Simulation summary

crystal & symmetry & case & method & remark & result \\
\hline
GeSb$_4$STe$_6$ & P$\bar{3}$m1 & bismuth on the antimony site (Bi$_\text{Sb}$) (next to 6 Te), 1 of 12 replaced & HSE & doubtful: it includes the strain energy of another functional's geometry & substitution energy -0.30 eV \\
Cu2Ag3PdSn2 & Pm & - & r2SCAN+rVV10 & - & average DOS within approximately ±0.4 eV of the Fermi level 0.310 states/eV per atom \\
AgSr$_2$GeSi$_2$ & Fmmm & neutral oxygen interstitial (O$_\text{i}$), 24-atom simulation cell & r²SCAN & doubtful: the average over energy may be far from the value at the Fermi level itself, and can even change the other way & average DOS within approximately ±0.4 eV of the Fermi level 0.214 states/eV per atom \\
GaCsSe$_2$ & C2/c & tin on the gallium site (Sn$_\text{Ga}$), 1 of 8 replaced & HSE & doubtful: it includes the strain energy of another functional's geometry & substitution energy 1.88 eV \\
ZnCuAs & F$\bar{4}$3m & - & GGA-PBEsol & - & V/N 15.7 Å^3/atom \\
ordered Al$_2$Se$_{1.5}$S$_{0.5}$Te & Cm & - & B1WC & - & computed band gap E$_g$ 3.36 eV \\
Mo$_8$NbTa$_2$ (1 0 0) surface & C2/m & slab thickness = 7.8 Å & HSE12s & - & average DOS within approximately ±0.2 eV of the Fermi level 0.899 states/eV per atom \\
ZnAuRh$_2$Ba$_4$ & P$\bar{6}$m2 & - & r2SCAN+SOC & - & average DOS within approximately ±0.4 eV of the Fermi level 0.748 states/eV per atom \\
InRh$_2$Mg & Fm$\bar{3}$m & - & GGA-PBEsol & - & average DOS within approximately ±0.4 eV of the Fermi level 0.359 states/eV per atom \\
AlGaBAs$_3$ & Imm2 & neutral gallium monovacancy (V$_\text{Ga}$), 54-atom cell, chemical potentials of the pure elements & GGA-PBEsol & doubtful & formation energy 1.99 eV \\
ordered HfSSe$_{0.6}$Te$_{0.4}$ & Cm & neutral tellurium antisite on the selenium site (Te$_\text{Se}$) (site 3 of 3), 30-atom simulation cell & r2SCANh & - & computed max. energy gap near E$_F$ 0.671 eV; computed E$_{gap}$ (HOMO-LUMO) 0.671 eV \\
Rb$_6$TeSe$_5$ & P31m & - & PBE0 & doubtful: it includes the strain energy of another functional's geometry & formation energy referenced to the P$\bar{6}$2m phases of RbSe and RbTe 5.159 meV/atom \\